First-principles data

As measured, Mn3NZn (tetragonal) has an ordered moment of 0.6 μB (for Mn, Mn III site, below 140 K). Calculations on cubic Mn₃NZn (space group Pm3̄m, #221) with r2SCAN+rVV10 yield a density of states within about 0.4 eV of the Fermi energy of 0.682 states/eV per atom, a degree of spin polarisation around EF of -11.35 % and a largest local spin magnetic moment μ_spin of 2.900 μB.